Nb4CoRu3Al2 (C2, monoclinic) by DFT (PBEsol) (remark: doubtful: the cell and its end members may not have kept one structure) → Nb2Co2Al–Nb2Ru2Al mixing energy (Immm endmembers as reference) 7.810 meV per atom